Ta2W2Mo intermetallic in I4mm, no. 107, uniaxial strain ε = +1% along [100]
functional: SevenNet-l3i5 (machine-learned potential)
energy relative to the unstrained cell: 0.804 meV/atom
uniaxial stress, positive in tension: 1.533 GPa

TaVPd10 intermetallic in C2/m, no. 12
functional: DFT-PBEsol
magnetic moment: 0.09 μB per atom

sodium lanthanum gold phosphide (NaLaAuP) in F-43m, no. 216
functional: PET-OMat-S (machine-learned potential)
bulk modulus: 57 GPa

lead telluride (PbTe) in P6_3/mmc, no. 194, uniaxial strain ε = +0.8% along [11-20]
functional: DFT-PBEsol
calculated band gap: 0.00 eV
experimental value: unstrained PbTe (phase not stated): band gap 0.3 eV (300 K, direct, at L point)